Calculated properties

Compound & Space group & Case & Functional & Remark & Result \\
\hline
bare buckled-dimer Ge(100)-p(2×2) + F (3.1 nm⁻²) & - & recoil ejection of F from the surface, T = 0 K, cell area A = 1.28 nm², E_recoil = 5.156 eV, outward and ⊥ surface, outermost F bound to 1 surface Ge, single trajectory & r²SCAN molecular dynamics & - & atomic-sphere magnetic moment of the F at t = 7.82 fs 0.00 μ_B; atomic-sphere magnetic moment of the F at t = 17.45 fs 0.00 μ_B; atomic-sphere magnetic moment of the F at t = 29.91 fs 0.42 μ_B; atomic-sphere magnetic moment of the F at t = 42.61 fs 0.51 μ_B; atomic-sphere magnetic moment of the F at t = 60.23 fs 0.55 μ_B \\
protonolysis reaction BH2CH3(g) + H2(g) → BH3(g) + CH4(g) & - & - & ωB97X-D3(BJ) & - & Δ_rS(298 K, 1 bar) -3.4 J/(mol K); ZPE contribution to the enthalpy of reaction 13.3 kJ/mol \\
ZrO2 & No. 29 & Zn_Zr & HSE06 & - & nearest-neighbor Zn-O distance (charge state +2) 1.96 angstrom; displacement of Zn from the lattice site in charge state +2 0.42 angstrom; nearest-neighbor Zn-O distance (charge state 0) 1.94 angstrom; displacement of Zn from the lattice site in charge state 0 0.33 angstrom; nearest-neighbor Zn-O distance (charge state -2) 2.01 angstrom; displacement of Zn from the lattice site in charge state -2 0.22 angstrom \\
In-Ga-Zn oxide (amorphous, 1:2:1 metal atomic ratio) & - & O atom (neighbours Ga at 1.84 Å (which has 4 O), Zn at 1.93 Å (4 O), Zn at 1.96 Å (4 O)), sample 8, generated by quenching, no defect introduced & HSE06 ΔSCF on r²SCAN geometries & not checked against measurements; a learned potential made the glass & XPS chemical shift ΔE_b of the O 1s level relative to its mean in the defect-free film 0.04 eV \\
Ti(C6H6)2* → Ti(C6H6)* + C6H6* on C54-TiSi2(111) (Si-terminated) with 5.5 I/nm² preadsorbed & - & surface cell area 1.82 nm² & harmonic transition-state theory on RPBE//rev-vdW-DF2 & DFT didn't follow the whole path; may be too fast, as any rise to the separated fragments isn't counted & log10 γ (reaction probability per gas-phase collision with the surface, no blocking by the layer, 300 °C) -9.4 \\
regular Si-Si bond with added 2 H near the interface of SiO2 on relaxed Si0.5Ge0.5(001) & - & 0.7 Å deep in Si0.5Ge0.5, measured from interface 2 & TASK & one site in one model; one charge is only metastable; the same calculation in HSE06 missed its lab check & (+1/0) charge transition level above the VBM of Si0.5Ge0.5 -3.14 eV \\
amorphous Ga-Zn oxide (Ga:Zn = 1:1) & - & O atom (bonded to 3 Ga; to 2 Ga without the defect; 2.60 Å from the defect) at interstitial H (charge -1; as H on metal; nearest metals Ga at 1.5 Å, Zn at 2.1 Å, Ga at 2.7 Å, Zn at 2.9 Å and Ga at 3.1 Å) & HSE06 on r²SCAN geometries & such values missed their lab check; a learned potential made the glass; usually not the lowest form at this charge; includes a lasting rearrangement of the glass; the sign means little, as η is near 1 & ¹⁷O C_Q 3.72 MHz \\
Al–Gd co-doped polar o-phase Hf0.5Zr0.5O2 (Pca2_1) with Al on 3.12% and Gd on 3.12% of cation sites, compensated by vacancies on 1.56% of O sites & - & zero stress, single Hf15Zr15AlGdO63 SQS cell, homogeneous polarization switching with polar and spacer layers interchanged & r2SCAN & not checked against measurements & reaction energy of polarization switching, E_final − E_initial, without dopant rearrangement 21.9 meV per formula unit; half the switched polarization along c 44.0 μC/cm² \\
Mo(110)/wz-Al0.67Sc0.33N(0001)/Mo(110) heterostructure under short-circuit conditions & - & 8 cation planes thick, ordered alloy with zigzag chains of the rarer cation, at -1% biaxial strain, bcc Mo strained to fit the film, abrupt single-domain model, planes counted from the interface that the polarization points away from & r²SCAN+rVV10 & not checked against measurements; the electrode is strained by up to 5.3% & DOS at the Fermi level in cation layer 1 0.041 per eV per cation; DOS at the Fermi level in cation layer 2 0.0045 per eV per cation; DOS at the Fermi level in cation layer 3 0.00055 per eV per cation; DOS at the Fermi level in cation layer 4 9.6e-05 per eV per cation; DOS at the Fermi level in cation layer 5 0.00021 per eV per cation; DOS at the Fermi level in cation layer 6 0.00097 per eV per cation \\
γ-InSe (R3m) with Cl on 2% of the Se sites (3.4×10²⁰ cm⁻³) & - & bulk layered crystal, periodic array of neutral dopants, site beside 3 In (in its layer's upper half, along z), at the undoped r2SCAN+rVV10 lattice, no spin-orbit coupling & r²SCAN on r²SCAN+rVV10 geometries & not checked against measurements; the sampled k-points may miss some valleys & height of the Fermi level above the conduction band bottom in the undoped crystal with the same free-electron density and a uniform neutralising background 0.724 eV \\
clean anatase TiO2(101) & - & C atom (in C4F6; bonded to F and 2 C; one of 2 alike) of reacted hexafluorobutadiene (rearranged), 0.86 nm⁻² coverage & PBEsol ΔSCF on r²SCAN+rVV10 geometries & its lab check passed, but had no case like this; other products may be lower & C 1s binding energy (referenced to the vacuum level of the adsorbate-free surface, calibrated to one measured line) 294.05 eV \\
unsupported (0001) nanosheet of 7 cation layers taken from the wurtzite polymorph of ZnO (P6_3mc) & - & 2×2 cell, with 2 × (OH⁻ added on the positive face and H⁺ added on the negative face), doped with 1 In for Zn and 1 N for O per 36 Å² cell, dopants in the outermost cation layer at the polarization's positive face & r²SCAN on r²SCAN+rVV10 geometries & the same calculation in r2SCAN+rVV10 missed its lab check & E_seg of In from mid-film, negative = favorable -1.096 eV per In \\
the reaction RuH2(PF3)4* → RuH(PF3)4* + H* on Al/Ru-terminated RuAl(110) & - & - & r²SCAN+rVV10//rev-vdW-DF2 & the same calculation in rev-vdW-DF2 missed its lab check; a pose with a barely broken bond is lower; an earlier saddle may be higher; the slab's lower magnetic state isn't used; further bonds break past the saddle; the top lies below the separated reactants or products & E_a from the adsorbed reactant -0.08 eV \\
N_O with added H near the a-HfO2/a-In3GaZn2O8 interface & - & 6.4 angstroms inside the In3GaZn2O8 (amorphous) from interface 1 & HSE06 & one site in one model; includes a wider rearrangement of the stack; the passivant doesn't stay bonded at the defect; its depth differs with its charge; not checked against measurements & H binding energy at fixed charge state q = +3 (free-atom reference, positive = bound) 3.99 eV \\
reaction Ni(acac)2* → Ni(CH3C(O)CC(CH3)O)(acac)* + H* on Al/Ni-terminated NiAl(110) precovered with 4.9 C2H5 per nm² & - & 1.64 nm² cell, acac: acetylacetonate & rev-vdW-DF2 & - & d(C–H) at the transition state for the bond being cleaved 1.59 angstrom; magnitude of the imaginary frequency at the transition state in the rigid-slab approximation 877 1/cm; q_Bader(ads) at the TS -1.45 e; zero-point energy contribution to the forward activation barrier -0.17 eV \\
amorphous In-Ga oxide (In:Ga = 1:2) & - & O atom (bonded to 4 Ga; 2.73 Å from the defect) at an O vacancy (charge +2; the missing O was bonded to 1 In and 2 Ga; nearest metals Ga at 1.7 Å, Ga at 2.0 Å, In at 2.5 Å, Ga at 3.0 Å and Ga at 3.0 Å) & HSE06 on r²SCAN geometries & such values missed their lab check; a learned potential made the glass & ¹⁷O C_Q -3.16 MHz \\